Simulation summary

low-density amorphous InGaZnO4 (4.75 g/cm³), O atom (bonded to 2 Ga and 1 Zn; 2.73 Å from the defect) at an O vacancy (charge +2; the missing O was bonded to 1 In, 1 Ga and 1 Zn; nearest metals Zn at 1.7 Å, In at 2.3 Å, Ga at 2.3 Å, Ga at 3.3 Å and Zn at 3.5 Å) | LAK on r2SCAN geometries (remark: such values missed their lab check; a learned potential made the glass; the sign means little, as η is near 1) | C_Q(¹⁷O) -4.76 MHz